DFT results

Calculations on Al$_{4}$N$_{3}$P (#156) with GGA-PBEsol yield a density of states within about 0.4 eV of the Fermi level of 0.075 states/eV per atom.
With GGA-PBE, we obtain for a neutral H$_{\mathrm{i}}$ center in O$_{6}$ReW (#123) (calculated in a cell of 32 atoms) a density of states within about 0.4 eV of the Fermi level of 0.194 states/eV per atom.
With GGA-PBEsol, we obtain for Co$_{2}$NiSi$_{6}$ (#164) a density of states within about 0.4 eV of the Fermi level of 0.226 states/eV per atom.
With WC, we obtain for an O$_{\mathrm{N}}$ center (next to 6 Zr) in N$_{5}$NbZr$_{4}$ (#12) (6.67% O doping) (remark: doubtful: the cells may differ in a second way, such as a distortion that only some of them made, so their differences needn't come from the stated change) a density of states within about 0.4 eV of the Fermi level of 0.324 states/eV per atom.
Calculations on ordered In$_{0.5}$Ga$_{0.5}$Sb (#160) with GGA-PBE (remark: doubtful) yield a density of states within about 0.4 eV of the Fermi level of 0.051 states/eV per atom.
Calculations on Ga2NAs (P3m1) with GGA-PBE yield a density of states within about 0.4 eV of the Fermi level of 0.110 states/eV per atom.
With GGA-PBEsol, we obtain for a neutral V$_{\mathrm{Al}}$ center in AlH$_{4}$Th$_{2}$ (#140) (calculated in a cell of 42 atoms) a density of states within about 0.4 eV of the Fermi level of 0.376 states/eV per atom.
With TPSS, we obtain for rock-salt LaAs (Fm-3m) a density of states within about 0.4 eV of the Fermi level of 0.146 states/eV per atom.
Calculations on C$_{2}$TaZr (#166) with optB86b-vdW yield a density of states within about 0.4 eV of the Fermi level of 0.282 states/eV per atom.
With GGA-PBEsol, we obtain for a neutral V$_{\mathrm{Al}}$ center in AgAl$_{2}$Ti (#123) (calculated in a cell of 32 atoms) a density of states within about 0.4 eV of the Fermi level of 0.525 states/eV per atom.
Calculations on an O$_{\mathrm{S}}$ center in PbS$_{2}$Ta (#194) (25% O doping) with WC yield a density of states within about 0.4 eV of the Fermi level of 0.305 states/eV per atom.
With GGA-PBE, we obtain for Nb substituting for Ti in TiCoPt2Al2 (Amm2) (1 in 6) a density of states within about 0.4 eV of the Fermi level of 0.685 states/eV per atom, a spin polarisation near the Fermi level of 3.69 % and a largest spin moment on one atom of 0.526 μB.
Calculations on α-Al with GGA-PBE (remark: doubtful) yield a density of states within about 0.4 eV of the Fermi level of 0.420 states/eV per atom.
With GGA-PBE, we obtain for an Au$_{\mathrm{Co}}$ center in AgCo$_{2}$ (#164) (25% Au doping) a density of states within about 0.4 eV of the Fermi level of 0.970 states/eV per atom, a spin polarisation near the Fermi level of -69.42 %, a net spin moment of the cell of 5.187 μB and a largest spin moment on one atom of 1.817 μB.
Calculations on CN$_{3}$Nb$_{4}$ (#65) with GGA-PBEsol yield a density of states within about 0.4 eV of the Fermi level of 0.415 states/eV per atom.
Calculations on O$_{5}$SnW (#51) with rev-vdW-DF2 yield a density of states within about 0.4 eV of the Fermi level of 0.165 states/eV per atom.
With GGA-PBE, we obtain for Co$_{3}$W (#47) a density of states within about 0.4 eV of the Fermi level of 1.059 states/eV per atom, a spin polarisation near the Fermi level of -26.24 % and a largest spin moment on one atom of 1.441 μB.
With GGA-PBEsol, we obtain for PtNi2 (P-3m1) (under -3% of biaxial strain in the (0001) plane ({111} on the underlying cubic axes)) a density of states within about 0.4 eV of the Fermi level of 1.407 states/eV per atom, a spin polarisation near the Fermi level of -59.41 % and a largest spin moment on one atom of 0.705 μB.
Calculations on As substituting for Ge (site 4 of 5) in Sn3Ge5 (Pmc21) (10% As) with r²SCAN+D3(BJ) yield a density of states within about 0.4 eV of the Fermi level of 0.156 states/eV per atom.
With DFT-LDA, we obtain for a Bi$_{\mathrm{Nb}}$ center in HfN$_{2}$Nb (#164) (substituted fraction x = 1/8) a density of states within about 0.4 eV of the Fermi level of 0.264 states/eV per atom.
Calculations on a neutral V$_{\mathrm{Se}}$ center in cubic PdSe$_{2}$ (calculated in a cell of 24 atoms) with GGA-PBEsol yield a density of states within about 0.4 eV of the Fermi level of 0.604 states/eV per atom.
Calculations on Cd substituting for In in rock-salt InP (Fm-3m) (1 in 16) with GGA-PBEsol (remark: doubtful) yield a density of states within about 0.4 eV of the Fermi level of 0.502 states/eV per atom.
Calculations on a Mn$_{\mathrm{Fe}}$ center in CoFePd$_{2}$ (#47) (substituted fraction x = 1/8) with GGA-PBE yield a density of states within about 0.4 eV of the Fermi level of 0.970 states/eV per atom, a spin polarisation near the Fermi level of -65.54 %, a net spin moment of the cell of 46.2 μB and a largest spin moment on one atom of 3.696 μB.
Calculations on a neutral Si$_{\mathrm{Sn}}$ center (next to 2 Si and 2 Sn) in ordered Sn$_{0.375}$Si$_{0.625}$ (#1) (calculated in a cell of 32 atoms) with GGA-PBEsol yield a density of states within about 0.4 eV of the Fermi level of 0.148 states/eV per atom.
With DFT-LDA, we obtain for a neutral V$_{\mathrm{C}}$ center (next to 6 Ta) in C$_{3}$NbTa$_{2}$ (#164) (calculated in a cell of 24 atoms) a density of states within about 0.4 eV of the Fermi level of 0.370 states/eV per atom.
Calculations on a neutral V$_{\mathrm{C}}$ center in CHfW (#156) (calculated in a cell of 27 atoms) with LAK yield a density of states within about 0.4 eV of the Fermi level of 0.362 states/eV per atom.
With GGA-PBEsol, we obtain for a Ga$_{\mathrm{Au}}$ center in AgAuPt$_{2}$ (#10) (12.5% Ga doping) a density of states within about 0.4 eV of the Fermi level of 0.515 states/eV per atom.
Calculations on CN$_{2}$Ta$_{2}$W (#6) with SCAN yield a density of states within about 0.4 eV of the Fermi level of 0.090 states/eV per atom.
Calculations on TiNiTaCo6Al3 (Pmm2) with GGA-PBEsol yield a density of states within about 0.4 eV of the Fermi level of 0.911 states/eV per atom, a spin polarisation near the Fermi level of -33.37 % and a largest spin moment on one atom of 1.414 μB.
Calculations on Ba$_{3}$Ge$_{2}$Pb$_{7}$ (#12) with GGA-PBE (remark: doubtful) yield a density of states within about 0.4 eV of the Fermi level of 0.492 states/eV per atom.
With GGA-PBEsol, we obtain for ordered Al$_{0.75}$In$_{0.25}$ (#139) a density of states within about 0.4 eV of the Fermi level of 0.407 states/eV per atom.
With r²SCAN+SOC, we obtain for Sc substituting for W in ZrWMo2Si4 (Pmm2) (1 in 4) a density of states within about 0.4 eV of the Fermi level of 0.405 states/eV per atom.